DFT results

formula & symmetry & system & functional & result \\
\hline
hexagonal WSiC₂ & No. 186 & -2% isotropic strain within the (112̄0) plane & PBEsol & atomic volume 11.3 Å^3/atom \\
trigonal PtCuSn₂ & No. 164 & -0.8% isotropic strain within the (0001) plane & PET-OMAD-S (machine-learned potential) & atomic volume 19.1 Å^3/atom \\
InAl3P2As2 & Pmm2 & +1.6% uniaxial strain along [100] & HSE06@PBE & theoretical bandgap 1.93 eV \\
orthorhombic K₂FeSn₂O₆ & No. 20 & - & PBE+U & magnetic moment 0.36 μ_B/atom \\